Calculated properties

Q: What does r²SCAN+rVV10 give for a sheet of CoO8Cl2 [R-3] (1 layer) (remark: doubtful)?
A: The mean electron effective mass is 8.89 m_e.

Task: estimate the r²SCAN+SOC result for Hg₂Zn₃S₅ [Imm2].
Answer: mean electron effective mass 0.13 m_e

Q: What does GGA-PBEsol give for SrYAuSe₃ [P2₁/m] (remark: doubtful: the gap is so narrow that the bands may be inverted)?
A: The mean electron effective mass is 0.18 m_e.

Task: estimate the rVV10 result for an ultrathin sheet of WMo₄S₄Se₆ [Cm] (2L).
Answer: mean electron effective mass 0.53 m_e

Q: What does GGA-PBEsol give for Cu₂SiS₂Se [Imm2] (remark: doubtful: the gap is so narrow that the bands may be inverted)?
A: The mean electron effective mass is 0.30 m_e.

Task: estimate the GGA-PBEsol result for BeZnS₂ [Pmc2₁] (remark: doubtful).
Answer: mean electron effective mass 0.38 m_e

Task: estimate the HSE06 result for ScNbPt₂Sn₂ [Pmn2₁].
Answer: mean electron effective mass 0.70 m_e

Q: What does r²SCAN give for AlGaGeO5 [Cmc21]?
A: The mean electron effective mass is 0.34 m_e.

Q: What does r²SCAN give for IrRhP₄ [Pc]?
A: The mean electron effective mass is 1.07 m_e.

Task: estimate the rev-vdW-DF2 result for an ultrathin sheet of ScSCl [Pmmn] (1-layer slab) (remark: doubtful).
Answer: mean electron effective mass 1.09 m_e

Task: estimate the BEEF-vdW result for BeAg2SnTe4 [I-4].
Answer: mean electron effective mass 0.06 m_e

Q: What does r²SCAN+rVV10 give for CrAlSe₃ [P2₁/m] (remark: doubtful)?
A: The mean electron effective mass is 1.51 m_e.

Q: What does LDA give for InAl₃O₆ [Cm]?
A: The mean electron effective mass is 0.33 m_e.

Task: estimate the HSE03 result for Mg2NiBr6 [C2/m] (remark: doubtful).
Answer: mean electron effective mass 2.01 m_e

Task: estimate the HSE12 result for CdSiSbAs [I2₁2₁2₁].
Answer: mean electron effective mass 0.09 m_e

Task: estimate the r²SCAN+D3(BJ) result for LiH₄AsCO₃ [P2₁/c].
Answer: mean electron effective mass 0.55 m_e

Q: What does SCAN+rVV10 give for MgPbSSe [P6̄m2] (remark: doubtful)?
A: The mean electron effective mass is 0.70 m_e.

Task: estimate the GGA-PBEsol result for Ba₈N₄BrClI₂ [P2/m] (remark: doubtful: it relaxed to a cell whose proportions differ from the given one's by over 8%).
Answer: mean electron effective mass 0.55 m_e

Q: What does r²SCAN+rVV10 give for AlGaTe₂ [Cm] (remark: doubtful)?
A: The mean electron effective mass is 0.27 m_e.

Q: What does LDA give for an ultrathin sheet of InS [R3̄m] (3L)?
A: The mean electron effective mass is 0.19 m_e.

Task: estimate the GGA-PBEsol result for Sc₅As₃Se₃ [Pmm2] (remark: doubtful).
Answer: mean electron effective mass 1.48 m_e

Q: What does GGA-PBEsol give for BaSb2AlGaO7 [R3]?
A: The mean electron effective mass is 0.90 m_e.

Q: What does r²SCAN give for CaCuTeF [P4/nmm]?
A: The mean electron effective mass is 1.76 m_e.

Task: estimate the LDA result for NbCoSi [F4̄3m].
Answer: mean electron effective mass 0.20 m_e

Task: estimate the rev-vdW-DF2 result for Ga₂SiO₅ [Cmcm].
Answer: mean electron effective mass 0.33 m_e

Task: estimate the r²SCAN+D4 result for BaSrCuSi₂O₇ [P2₁] (remark: doubtful).
Answer: mean electron effective mass 2.22 m_e

Q: What does GGA-PBEsol give for Li2SrAsH [Cmcm]?
A: The mean electron effective mass is 0.72 m_e.

Task: estimate the r²SCAN result for K₂Ag₂ZrTe₄ [C222] (remark: doubtful).
Answer: mean electron effective mass 0.63 m_e

Task: estimate the r²SCAN result for AuInO₂ [R3̄m] (remark: doubtful: the gap is so narrow that the bands may be inverted).
Answer: mean electron effective mass 0.40 m_e

Q: What does PBEsol+D3(BJ) give for an ultrathin sheet of 1T-SnS₂ (2L)?
A: The mean electron effective mass is 0.38 m_e.

Task: estimate the HSE06 result for Al₂SiTe [I4̄2d] (remark: doubtful).
Answer: mean electron effective mass 0.33 m_e

Q: What does AM05 give for Bi₂SiO₅ [Cmc2₁]?
A: The mean electron effective mass is 0.43 m_e.